First-principles data

crystal	space group	case	functional	remark	result
hexagonal molybdenum phosphide	-	(11-20) surface plane, 4.8 Å slab	LDA	-	mean density of states in a window of roughly ±0.2 eV centred on E_F 0.428 states/eV per atom
AlCu	P-6m2	(11-20) surface plane, 5.5 Å slab	r²SCAN	doubtful	mean density of states in a window of roughly ±0.2 eV centred on E_F 0.453 states/eV per atom
NiPt₅Si₃	Amm2	(010) surface plane, 5.6 Å slab	GGA-PBEsol	-	mean density of states in a window of roughly ±0.2 eV centred on E_F 0.480 states/eV per atom
NbCrC	P4/nmm	(100) surface, 4.6 Å film	r²SCAN	doubtful	mean density of states in a window of roughly ±0.2 eV centred on E_F 0.562 states/eV per atom; spin polarization ratio near the Fermi energy 16.26 %; maximum atom-resolved spin moment 2.410 μ_B
Ge₃La₃Sc	P-6m2	(11-20) surface plane, 7.0 Å slab	GGA-PBE	-	mean density of states in a window of roughly ±0.2 eV centred on E_F 0.813 states/eV per atom
Hf₅Sc	P-62m	-	GGA-PBEsol	-	mean density of states in a window of roughly ±0.2 eV centred on E_F 0.659 states/eV per atom
Al₂Cu₃	-	(001)-oriented slab, approx. thickness: 8 Å, orientation: {210} (parent cubic basis), substitution: Sn for outermost Al	GGA-PBEsol	-	mean density of states in a window of roughly ±0.2 eV centred on E_F 0.303 states/eV per atom
Au (gold)	Fm-3m	(001) surface plane, 6.1 Å slab	PBE+D3	-	mean density of states in a window of roughly ±0.2 eV centred on E_F 0.253 states/eV per atom
AlFe2Si	Fm-3m	(110) surface, 7.9 Å film	GGA-PBEsol	doubtful	mean density of states in a window of roughly ±0.2 eV centred on E_F 1.242 states/eV per atom
AuGa₂	-	(111)-oriented slab, around 14 Å in thickness	GGA-PBEsol	doubtful	mean density of states in a window of roughly ±0.2 eV centred on E_F 0.346 states/eV per atom
Pt₂Sn₃	P6₃/mmc	(0001) surface plane, 13.0 Å slab	PW91	-	mean density of states in a window of roughly ±0.2 eV centred on E_F 0.424 states/eV per atom
VAlO3	R-3	(0001) surface, 9.1 Å film	GGA-PBE	-	mean density of states in a window of roughly ±0.2 eV centred on E_F 0.734 states/eV per atom; spin polarization ratio near the Fermi energy 100 %; maximum atom-resolved spin moment 2.004 μ_B
AsIRh	P3m1	two-dimensional structure, 3 ML	r²SCAN	-	mean density of states in a window of roughly ±0.2 eV centred on E_F 0.532 states/eV per atom
FeCoB	Pbcm	(010) surface, 5.0 Å film	GGA-PBE	-	mean density of states in a window of roughly ±0.2 eV centred on E_F 1.058 states/eV per atom; spin polarization ratio near the Fermi energy -57.93 %; maximum atom-resolved spin moment 2.653 μ_B
ScAu2	I4/mmm	-	GGA-PBE	-	mean density of states in a window of roughly ±0.2 eV centred on E_F 0.350 states/eV per atom; average Fermi velocity 5.812 10⁵ m/s
B20 RhGe	P213	(001) surface, 4.8 Å film	GGA-PBEsol	doubtful	mean density of states in a window of roughly ±0.2 eV centred on E_F 0.339 states/eV per atom
GePd₂Si	P4/mmm	(110) surface plane, 8.6 Å slab	GGA-PBEsol	doubtful	mean density of states in a window of roughly ±0.2 eV centred on E_F 0.398 states/eV per atom
B₂CoV	I-4m2	(100) surface plane, 5.9 Å slab	r²SCAN	-	mean density of states in a window of roughly ±0.2 eV centred on E_F 0.661 states/eV per atom
In	Im-3m	(001) surface, 9.3 Å film	LDA+SOC	doubtful	mean density of states in a window of roughly ±0.2 eV centred on E_F 0.484 states/eV per atom
NiSi2	Fm-3m	-	r²SCAN	-	mean density of states in a window of roughly ±0.2 eV centred on E_F 0.277 states/eV per atom; average Fermi velocity 6.839 10⁵ m/s
C₅W₆	C2/m	(110) surface plane, 8.7 Å slab	GGA-PBE	-	mean density of states in a window of roughly ±0.2 eV centred on E_F 0.376 states/eV per atom
CN₄Zr₅	C2/m	(100) surface plane, 9.3 Å slab	WC	-	mean density of states in a window of roughly ±0.2 eV centred on E_F 0.331 states/eV per atom
Al₃Ni	Pm-3m	(111) surface plane, 11.1 Å slab	GGA-PBE	-	mean density of states in a window of roughly ±0.2 eV centred on E_F 0.389 states/eV per atom
AgZr₂	I4/mmm	(001) surface plane, 17.9 Å slab	optB88-vdW	-	mean density of states in a window of roughly ±0.2 eV centred on E_F 1.050 states/eV per atom
MnFe	P4/mmm	(110) surface, 8.6 Å film	BLYP	doubtful	mean density of states in a window of roughly ±0.2 eV centred on E_F 1.847 states/eV per atom
HgIn2	I4/mmm	-	GGA-PBEsol	-	mean density of states in a window of roughly ±0.2 eV centred on E_F 0.425 states/eV per atom; average Fermi velocity 12.53 10⁵ m/s
CoFeNi	C2/m	(100) surface plane, 17.8 Å slab	r²SCAN	-	mean density of states in a window of roughly ±0.2 eV centred on E_F 0.800 states/eV per atom; spin polarization ratio near the Fermi energy -67.84 %; maximum atom-resolved spin moment 2.674 μ_B
TaNbC2	P4/mmm	(110) surface, 6.6 Å film	GGA-PBEsol	doubtful	mean density of states in a window of roughly ±0.2 eV centred on E_F 0.423 states/eV per atom
CoHfNiSi₂	I-4m2	(100) surface plane, 3.7 Å slab	GGA-PBE	-	mean density of states in a window of roughly ±0.2 eV centred on E_F 0.636 states/eV per atom
fluorite-type CoSi2	Fm-3m	(110) surface, 3.8 Å film	GGA-PBEsol	-	mean density of states in a window of roughly ±0.2 eV centred on E_F 0.633 states/eV per atom
NbO₄Ti	Cmmm	-	GGA-PBE	-	mean density of states in a window of roughly ±0.2 eV centred on E_F 0.565 states/eV per atom
NbSe₄W	Pmmn	two-dimensional structure, thickness 1 layer	PBE+D3(BJ)	-	mean density of states in a window of roughly ±0.2 eV centred on E_F 0.590 states/eV per atom